La2MgPd3As4 in P-4m2 by r2SCAN => plasma frequency 3.13 eV, square root of the mean-square Fermi velocity 4.38 ×10⁵ m/s, product of resistivity and mean free path 24.6 ×10⁻¹⁶ Ω m², lowest plasma frequency ω_p 2.09 eV, Drude plasma energy (maximum over directions) 3.54 eV, product of resistivity and electron mean free path along the most favourable axis 19.8 ×10⁻¹⁶ Ω m²
Ba2Sr3Ga5Sn in P-6m2 by r2SCAN => plasma frequency 2.32 eV, square root of the mean-square Fermi velocity 5.59 ×10⁵ m/s, product of resistivity and mean free path 53.3 ×10⁻¹⁶ Ω m², lowest plasma frequency ω_p 1.53 eV, Drude plasma energy (maximum over directions) 2.63 eV, product of resistivity and electron mean free path along the most favourable axis 43.4 ×10⁻¹⁶ Ω m²